Simulation summary

Task: estimate the r2SCAN result for BaPbWO6 (space group P312).
Answer: CBM effective mass 0.48 m₀